Simulation summary

According to r2SCAN+rVV10, Pm-3n Nb3Pt(110) on R-3c Al2O3(01-12) (remark: this method failed a lab check: work of separation) has a work of separation of 2.04 J/m^2.
At the r2SCAN+rVV10 level, Mo(110) on LaAlO3(10−14) (rhombohedral perovskite structure) (remark: this method failed a lab check: a work of adhesion's change between two substrates) shows a work of separation of 1.89 J/m^2, a work of adhesion (limited to the metal's work of cohesion) of 1.89 J/m^2 and a contact angle (CA) of 116 deg.
At the r2SCAN+rVV10 level, Cu2ZnGeS4(001) grown on HfO2(010) (Pbca) shows a work of separation of 0.96 J/m^2, a d_min (film–substrate) of 1.91 Å and a dipole-induced potential shift at the interface of -0.66 eV.
According to r2SCAN+rVV10, Cu(001) on PbWO4(101) (remark: this method failed a lab check: a work of adhesion's change between two substrates) has a work of separation of 0.72 J/m^2, a work of adhesion (limited to the metal's work of cohesion) of 0.72 J/m^2 and a contact angle (CA) of 130 deg.
At the r2SCAN+rVV10 level, LaMg3(110) grown on hexagonal CdS(11-20) (remark: this method failed a lab check: work of separation) shows a work of separation of 1.61 J/m^2.
According to r2SCAN+rVV10, Pd(001) on MoB(110) has a work of separation of 4.11 J/m^2, a work of adhesion (limited to the metal's work of cohesion) of 4.11 J/m^2, a contact angle (CA) of 16 deg and an equilibrium interface separation d_eq of 1.54 Å.
According to r2SCAN+rVV10, Pmc21 AlGaN2(010) [wurtzite (10-10)] on Immm Rb2PtS2(011) has a work of separation of 0.56 J/m^2, a d_min (film–substrate) of 2.49 Å and a dipole-induced potential shift at the interface of 1.91 eV.
According to r2SCAN+rVV10, TaNi3(010) grown on NbBO4(110) (remark: this method failed a lab check: work of separation) has a work of separation of 2.24 J/m^2.
At the r2SCAN+rVV10 level, P-4m2 Si3Ge(110) [diamond structure (100)] on Fd-3m Si(100), fit 2 shows a work of separation of 3.36 J/m^2, a closest approach of atoms across the junction of 2.35 Å and a dipole-induced energy shift at the interface of 0.04 eV.
According to r2SCAN+rVV10, Ca2SiO4(010) grown on ferroelectric orthorhombic HfO2(210) has a work of separation of 2.46 J/m^2, a d_min (film–substrate) of 2.02 Å and a dipole-induced potential shift at the interface of -1.18 eV.
At the r2SCAN+rVV10 level, Ia-3 Pr2O3(110) on Pn-3m SiC2N4(110) shows a work of separation of 0.70 J/m^2, a d_min (film–substrate) of 1.58 Å and a dipole-induced potential shift at the interface of -0.69 eV.
At the r2SCAN+rVV10 level, HfSe3(001) grown on SnWO4(010) shows a work of separation of 0.19 J/m^2, a d_min (film–substrate) of 3.53 Å and a dipole-induced potential shift at the interface of -0.21 eV.
According to r2SCAN+rVV10, SiSe2(010) grown on GaAs(110) has a work of separation of 0.16 J/m^2, a d_min (film–substrate) of 3.54 Å and a dipole-induced potential shift at the interface of -0.08 eV.
According to r2SCAN+rVV10, InGaSb2(100) [zincblende (110)] grown on Gd3NbO7(100) has a work of separation of 0.95 J/m^2, a d_min (film–substrate) of 2.07 Å and a dipole-induced potential shift at the interface of 1.76 eV.
According to r2SCAN+rVV10, Pmn21 Ag3AsS4(110) on P21/c HfO2(10-1) has a work of separation of 0.61 J/m^2, a d_min (film–substrate) of 2.18 Å and a dipole-induced potential shift at the interface of 0.05 eV.
At the r2SCAN+rVV10 level, BaZrO3(100) grown on rhombohedral InSe(0001) shows a work of separation of 0.34 J/m^2, a d_min (film–substrate) of 3.24 Å and a dipole-induced potential shift at the interface of 0.16 eV.
At the r2SCAN+rVV10 level, Au(111) on BaSO4(100) (remark: this method failed a lab check: a work of adhesion's change between two substrates) shows a work of separation of 0.37 J/m^2, a work of adhesion (limited to the metal's work of cohesion) of 0.37 J/m^2 and a contact angle (CA) of 134 deg.
According to r2SCAN+rVV10, In(101) on NaTaO3(120) (remark: this method failed a lab check: a work of adhesion's change between two substrates) has a work of separation of 0.36 J/m^2, a work of adhesion (limited to the metal's work of cohesion) of 0.36 J/m^2 and a contact angle (CA) of 108 deg.
At the r2SCAN+rVV10 level, hexagonal Co(0001) grown on CdTe(111)B (remark: this method failed a lab check: work of separation) shows a work of separation of 1.83 J/m^2.
At the r2SCAN+rVV10 level, NiSi3P4(101) grown on BiTaO4(010) shows a work of separation of 1.30 J/m^2, a d_min (film–substrate) of 1.61 Å and a dipole-induced potential shift at the interface of 1.87 eV.
At the r2SCAN+rVV10 level, SiC2N4(111) grown on Tm2O2S(0001) shows a work of separation of 1.06 J/m^2, a d_min (film–substrate) of 1.65 Å and a dipole-induced potential shift at the interface of 0.59 eV.
According to r2SCAN+rVV10, Zn2SnO4(101) [spinel (111)] grown on Ca2Pt3O8(0001) has a work of separation of 1.73 J/m^2, a d_min (film–substrate) of 1.92 Å and a dipole-induced potential shift at the interface of -0.36 eV.
At the r2SCAN+rVV10 level, Pb(110) grown on ZnSiN2(010) (remark: this method failed a lab check: work of separation) shows a work of separation of 0.82 J/m^2.
At the r2SCAN+rVV10 level, Cmcm TiSi2(010) on P4/nmm PbClF(001) (remark: this method failed a lab check: work of separation) shows a work of separation of 0.68 J/m^2.